Computed values

We ran HSE06 on Mo₃NaSe₂Tc₃Te₆ (space group R3) and found that its calculated min. direct gap is 1.40 eV.
When wurtzite-derived BeCN₂ is calculated with HSE06, the calculated min. direct gap is 7.17 eV.
When La2W2O9 (space group P-1) is calculated with HSE06, the calculated min. direct gap is 4.51 eV.
We ran HSE06 on BiO₁₉Ta₇ (space group P-6c2) and found that its calculated min. direct gap is 4.50 eV, its calculated band gap including spin-orbit coupling is 4.07 eV, its crystallographic density Dx is 8.82 g cm⁻³ and its ΔE vs. competing phases is -7 meV per atom.
We ran HSE06 on AgBO₄Zn₂ (space group I-42m) and found that its calculated min. direct gap is 3.06 eV, its crystallographic density Dx is 6.22 g cm⁻³ and its ΔE vs. competing phases is 59 meV per atom.
When Y4Cr2NbSbO14 (space group C2) is calculated with r2SCAN+U, the calculated min. direct gap is 2.34 eV and the calculated band gap including spin-orbit coupling is 2.24 eV.
We ran r2SCAN on AuBa₂LaO₆ (space group C2/m) and found that its calculated min. direct gap is 2.27 eV.
When AlAsSZn (space group R3m) is calculated with HSE06, the calculated min. direct gap is 2.27 eV.
When GaSe₃W (space group P3) is calculated with r2SCAN+rVV10, the calculated min. direct gap is 1.52 eV.
When Ho₆O₁₂Po (space group R-3) is calculated with HSE06 (remark: 4f levels left out), the calculated min. direct gap is 2.91 eV.
When CaTi2O5 (space group Cmcm) is calculated with HSEsol, the calculated min. direct gap is 4.15 eV, the crystallographic density Dx is 3.94 g cm⁻³ and the ΔE vs. competing phases is 25 meV per atom.
We ran HSE06 on BaCaO₁₂Sn₂Te₂ (space group P312) and found that its calculated min. direct gap is 4.68 eV.
We ran HSE06 on MoN₃Pr (space group I4₁) (remark: 4f levels left out) and found that its calculated min. direct gap is 1.62 eV.
When (NO)(B2F7) (space group P1) is calculated with HSE06, the calculated min. direct gap is 5.02 eV.
We ran r2SCAN+rVV10 on HgMoAs2Se2 (space group P3m1) and found that its calculated min. direct gap is 0.97 eV.
We ran HSE06 on CaN₅OTa₃ (space group Iba2) and found that its calculated min. direct gap is 1.50 eV, its calculated band gap including spin-orbit coupling is 1.14 eV, its crystallographic density Dx is 8.99 g cm⁻³ and its ΔE vs. competing phases is 114 meV per atom.